DFT results

crystal  space group  system  method  result
Ti₅Mo₃  Pmm2  -  EAM (force field)  bulk modulus B_0 156 GPa
CuInGeS₄  I4̄  -  r²SCAN  volume per atom 22 Å³/atom
TaPdSi  P6̄2m  -  MACE-MPA-0 (machine-learned potential)  single-crystal elastic constant C44 144.2 GPa; polycrystalline Poisson's ratio ν (Hill average) 0.316; polycrystalline longitudinal sound velocity 5.291 km/s; transverse elastic wave velocity in the polycrystal 2.745 km/s; θ_D^el 371.3 K
VSn  I4/mmm  -  HSE03  density of states within about 0.4 eV of the Fermi energy 0.524 states/eV per atom
LuFClI  R3m  -  PBEsol+D3(BJ)  lowest q = 0 optical phonon frequency ν_opt (minus sign if imaginary) 87.25 cm-1
Au2Ag3  C2/m  -  SOGGA  volume per atom 16 Å³/atom
Hf₂In₂N  R3̄m  under 8 GPa  GGA-PBEsol  density of states within about 0.2 eV of the Fermi energy 0.363 states/eV per atom
ZrCuSn  P6̄m2  -  SCAN  E_form -0.5 eV atom⁻¹